DFT results

According to r2SCAN+rVV10, PbMgP2Se6 (#146) has a volume of 26.1 Å³/atom.